Computed values

Within DFT (r2SCAN), the (11$\bar{2}$0) surface plane of rhombohedral InZnAsSe (R3m) (film thickness 16.7 Å) is found to have a conduction band minimum below the vacuum level of 4.15 eV.